Simulation summary

r2SCAN-D4//ωB97X-D3(BJ) predicts that the gas-phase dissociative electron attachment e⁻ + MgH(vinyl) → Mg(vinyl)⁻ + H (remark: not checked against measurements) has a thermochemical threshold at 0 K of 1.98 eV.

RPBE//r2SCAN+rVV10 predicts that the reaction Sc(CH3)2* + F* + CH4(g) → Sc(CH3)3* + HF(g) at a top Sc atom (originally bonded to 6 F) on ScF3(100) at its sixfold site (1.62 nm² cell) (remark: not checked against measurements) has an energy of reaction for ligand uptake of 3.29 eV.

scalar-relativistic r2SCAN predicts that an isolated pair of neutral Cu and Mo atoms (lowest electronic state found, spin-unrestricted) has a ⟨S²⟩ at 0.7 Å of 3.77, a ⟨S²⟩ at 0.8 Å of 3.77, a ⟨S²⟩ at 0.9 Å of 3.77, a ⟨S²⟩ at 1 Å of 3.77, a ⟨S²⟩ at 1.1 Å of 3.77 and a ⟨S²⟩ at 1.2 Å of 3.77.

transition-state theory on HSE06-D3(BJ)//r2SCAN+rVV10 gives the reaction C6H11* + H2O → C6H12O + H* at a full inhibitor layer of 3-hexyne (bound by hexyne + H* → C6H11*; 2.8 per nm²) on Cu<sub>2</sub>O(100) surface bearing 5.6 bridging OH groups per nm², representing the native oxide of copper (in-plane cell area 1.43 nm², pressure of the gas 10 Pa) (remark: r2SCAN+rVV10 missed its lab check on layers' densities and losses; a higher saddle may lie on the way; with estimated vibrations) a log10 of the first-order rate constant for reaction of the adsorbed species, in s⁻¹, at 250 °C of -10.1.

HSE06 ΔSCF on r2SCAN geometries predicts that an O atom (neighbours Ga at 1.86 Å (which has 4 O), Ga at 1.92 Å (4 O), Ga at 1.95 Å (3 O); 2.98 Å from the defect) at an O vacancy (charge 0; the missing O was bonded to 2 Ga and 1 Zn; nearest metals Ga at 1.6 Å, Ga at 1.7 Å, Zn at 1.8 Å, Ga at 3.7 Å and Zn at 3.9 Å) in a-InGaZnO (In:Ga:Zn = 1:3:2) (remark: not checked against measurements; a learned potential made the glass) has an O 1s XPS binding energy shift vs. the mean over O atoms in the defect-free film of 0.29 eV.

HSE06-D3(BJ)//r2SCAN+rVV10 predicts that the reaction O-WF5* + NH3 → O-WF4(NH2)* + HF (co-reactant's ligand exchange; following O-H* + WF6 → O-WF5* + HF; the grafted W is bonded to one O of the surface) on hydroxylated (101) surface of α-cristobalite SiO<sub>2</sub>, 4.9 OH nm⁻², all single silanols (1.63 nm² surface cell) (remark: not checked against measurements) has an E<sub>ads</sub> of the unreacted molecule (negative = bound) of -0.73 eV and a reaction energy at the most stable site found, from separated reactants to separated products of 0.22 eV.

a mean-field microkinetic model on RPBE//rev-vdW-DF2 (worse than guessing on published processes) gives thermal ALD of NiSi on Ni/Si-terminated NiSi(111) from Ni(CO)4, then SiH2Cl2 (doses: 10 Pa for 2 s then 100 Pa for 10 s, with 5 s purges) (remark: this model missed its lab check; growth from the precursor alone may be false; the model has no sink for the precursor's carbon, so any that stays limits growth; no growth of NiSi; that may be false, as this functional puts deposition too far uphill) a net Ni loading per cycle at T = 400 °C of 0.00 atoms/nm² and a net Si loading per cycle at T = 400 °C of 0.00 atoms/nm².

HSE06 ΔSCF on r2SCAN+rVV10 geometries predicts that a surface Al atom (bonded to 3 N, and to Cl of the adsorbate; level with the adsorbate-free surface's top heavy atom) beside reacted MoO2Cl2 (split into ClMoO2 (on Al and N) and Cl (on Al)) on clean AlN(10-10) slab (1.08 nm⁻² coverage) (remark: its lab check passed, but had no case like this; other products may be lower) has a ΔE<sub>B</sub>(Al 2p3/2) relative to the substrate line of 0.77 eV.

r2SCAN predicts that an In atom (bonded to 6 O; 3.53 Å from the defect) at an O vacancy holding one H (charge -1; as H on metal; the missing O was bonded to 3 In and 1 Zn; nearest metals Zn at 1.7 Å, In at 2.1 Å, In at 2.4 Å, In at 2.5 Å and In at 3.5 Å) in a-InGaZnO (In:Ga:Zn = 3:1:2) (remark: not checked against measurements; a learned potential made the glass; it may ionize in a larger cell; metals trap two of the electrons, and in HSE06 such forms are almost never as stable as charge +1; without the cell's charged background, about 0.2 eV higher per unit of positive charge; with the core hole its sign may differ) has an In 1s BE shift (initial state only) vs. mean In BE of the defect-free film of -0.16 eV and an In 1s binding energy shift without final-state effects, relative to the same atom in the absence of the defect of -0.32 eV.

BEEF-vdW on rev-vdW-DF2 geometries gives an ordered monolayer of the carboxylic acid C13H10O2 (R-COOH → RCOO* + ½ H2, R = biphenyl-4-yl) on clean Cu(111) (remark: this kind of calculation missed its lab check) a surface coverage that minimizes the energy per molecule (out of 3.64, 4.55 and 5.21) of 4.55 molecules/nm².

r2SCAN gives an interstitial molybdenum atom in FeSi-type ruthenium monosilicide (P2<sub>1</sub>3, No. 198) (remark: the spin is unsure; a lower state may be missing) a number of unpaired electrons in the +3 charge state of 1, a number of unpaired electrons in the +2 charge state of 0.0 and a μ_Mo in the PAW sphere at defect charge state q = +3 of 0.05 μB.

PBEsol predicts that anatase TiO<sub>2</sub> co-doped with 1 In and 1 Ta on Ti sites per 8 formula units (most favorable arrangement found, P2 symmetry, no external stress, a ≤ b in the ideal anatase frame) (remark: the same calculation in r2SCAN+rVV10 missed its lab check; functionals disagree on whether it's polar; the cell is polar, so this may be a frozen ferroelectric's response; its symmetry isn't settled) has a soft-mode frequency (E ∥ a) of 34 cm⁻¹, a polar soft-mode frequency ω<sub>SM</sub> along b of 34 cm⁻¹, a soft-mode frequency along the c axis of 34 cm⁻¹, a fraction of the a-axis ionic permittivity due to the soft mode of 0.39, a soft-mode fraction of the ionic dielectric constant along b of 0.39 and a c-axis soft-mode contribution normalized to the c-axis ionic dielectric constant of 0.16.

RPBE on r2SCAN+rVV10 geometries gives one Cu atom on free-standing graphene with a divacancy whose 4 rim atoms are replaced by N and O in turn (remark: the same calculation in r2SCAN+rVV10 missed its lab check) an E<sub>sheet</sub> + E<sub>free</sub> atom − E<sub>sheet</sub>+atom at the most stable site of 1.58 eV, a penetration transition-state energy vs. free atom of -1.52 eV, an energy relative to an adatom on the pristine sheet at its deepest site of -1.68 eV and an energy at the through-sheet saddle point with respect to an adatom on the defect-free sheet of -1.62 eV.

HSE06 gives KSn<sub>2</sub> intermetallic (P6<sub>3</sub>/mmc, No. 194) (structure optimized with r2SCAN) a ⟨v<sub>F</sub>⟩ of 9.58 ×10⁵ m/s.

r2SCAN+rVV10 gives a wurtzite-phase ZnO(0001) layer between two palladium (111) contacts held at the same potential (monodomain ferroelectric 8 cation layers thick, fcc Pd constrained to its in-plane lattice, abrupt interfaces) (remark: not checked against measurements) an out-of-plane lattice strain in the center of the film relative to bulk under the same in-plane strain of 0.0 % and an average out-of-plane polar cation–anion displacement in the bulk of 0.63 angstrom.

r2SCAN ΔSCF gives an In atom (with a share of the trapped electrons; neighbours O at 2.20, 2.21, 2.31, 2.34 and 2.39 Å; nearest metal Zn at 2.95 Å; 2.98 Å from the defect) at interstitial H (charge -1; as a hydroxyl; nearest metals Zn at 2.4 Å, Zn at 2.4 Å, Zn at 2.5 Å, Ga at 2.8 Å and In at 3.0 Å) in a-InGaZnO (In:Ga:Zn = 1:1:2) (remark: not checked against measurements; a learned potential made the glass; it may ionize in a larger cell; metals trap two of the electrons, and in HSE06 such forms are almost never as stable as charge +1; without the cell's charged background, about 0.2 eV higher per unit of positive charge) an In 3d XPS binding energy shift vs. the mean over In atoms in the defect-free film of -0.27 eV.

HSE06-D3(BJ)//r2SCAN+rVV10 gives the reaction BH3(g) + H* → BH2* + H2(g) (exchange with a surface group; the two bonds swap partners) at a surface Si atom on hydrogen-covered silicon (001)-2×1 surface with a single subsurface phosphorus atom immediately under the reacting site (2.36 nm² surface cell) (remark: not checked against measurements; a state may be no true minimum) a desorption energy of the gaseous product of 0.05 eV.

r2SCAN gives an ordered alloy with Be substituting for 1 of 16 Si atoms in Si (silicon) (Fd-3m, No. 227) (charge-neutral Si<sub>15</sub>Be cell with F-43m symmetry, under [111] uniaxial tensile stress, remaining stresses zero) a length of the most stretched Si–Si bond at 0% tensile strain of 2.350 angstrom, a length of the most stretched Si–Si bond at 1% tensile strain of 2.363 angstrom, a length of the most stretched Si–Si bond at 2.5% tensile strain of 2.380 angstrom, a length of the most stretched Si–Si bond at 5% tensile strain of 2.410 angstrom, a length of the most stretched Si–Si bond at 7.5% tensile strain of 2.451 angstrom and a length of the most stretched Si–Si bond at 10% tensile strain of 2.500 angstrom.

B3LYP-D4/C-PCM gives the first transition state in the aqueous cleavage of the Si-O bond of Si(OH)2F-OSi(OH)3 (a cluster model of SiO2) by HF with HCl (3 further explicit waters, etchant at 1 mol/L, its parts already together, associative path; at this point: Si-F forms and H transfer) an internuclear distance of the scissile Si–O bond to the leaving group of 1.622 angstrom, a magnitude of the unstable-mode frequency of 209 cm⁻¹, a forming Si–F bond distance of 2.231 angstrom and a forming bond–leaving group bond angle of 84 degrees.

LAK on r2SCAN geometries predicts that a Zn atom (neighbours O at 1.90 and 1.92 Å; nearest metal Zn at 2.83 Å; 1.67 Å from the defect) with the most spin in its sphere at an O vacancy (charge +1; the missing O was bonded to 1 Ga and 3 Zn; nearest metals Zn at 1.7 Å, Zn at 1.7 Å, Zn at 2.5 Å, Ga at 2.8 Å and Zn at 3.1 Å) in amorphous In-Ga-Zn oxide (In:Ga:Zn = 1:3:6) (remark: not checked against measurements; a learned potential made the glass; the isotropic part lacks core polarization; this form is never the stable one in HSE06) has an isotropic value of the ⁶⁷Zn hyperfine A tensor of 451 MHz, a ⁶⁷Zn HFC tensor principal value of least magnitude of 440 MHz, a principal value of A(⁶⁷Zn) with the second-largest magnitude of 443 MHz and a principal ⁶⁷Zn HFCC (largest in magnitude) of 471 MHz.

PBEsol predicts that the band of the rock of NH2 bonded to Si (the higher in wavenumber of 2 such; 4 modes per cell) at the reacting site after the step N-H* + MoF6 → N-MoF5* + HF on β-Si3N4(0001) with 6.0 NH2 and 6.0 NH per nm² (1.5 nm² cell) (remark: not checked against measurements; the product may have lower forms; rough, from few k-points) has an absolute IR intensity A per cell (E ∥ surface, both directions summed) of 190 km/mol.

rev-vdW-DF2//r2SCAN+rVV10 predicts that SiH<sub>3</sub>(NiPr<sub>2</sub>) on hydroxylated m-HfO<sub>2</sub>(-111) (2.3 terminal OH, 2.3 bridging OH, 2.3 H<sub>2</sub>O per nm²) (molecular adsorbate, areal density 0.76 nm⁻²) (remark: not checked against measurements) has an E<sub>ad</sub> (negative values indicate attraction to the surface) of -0.64 eV.

transition-state theory on rev-vdW-DF2//r2SCAN+rVV10 gives the reaction [C4H9O3P]H* + Mo(NtBu)2(NMe2)2 → [C4H9O3P]Mo(NtBu)2(NMe2)* + HNMe2 (Mo(NtBu)2(NMe2)2 = bis(tert-butylimido)bis(dimethylamido)molybdenum) at a full inhibitor layer of butylphosphonic acid (bound by BuPO3H2 → PC4H10O3* + ½ H2; 5.9 per nm²) on bare Mo(110) (1.54 nm² cell, gas at 10 Pa) (remark: not checked against measurements; from a constrained structure, not a true saddle; the final products' energy is unknown; with estimated vibrations) a log10 of net reaction events per site per second at 150 °C, disregarding competing reactions of -76.9, a log10 of net reaction events per site per second at 250 °C, disregarding competing reactions of -63.5 and a log10 of net reaction events per site per second at 350 °C, disregarding competing reactions of -54.3.

PBEsol gives one adsorbed Ag atom on the bare (100) surface of TiN (no reaction with the surface) (remark: the same calculation in r2SCAN+rVV10 missed its lab check) an adsorption energy relative to the isolated gas-phase atom (positive = exothermic) of 1.46 eV.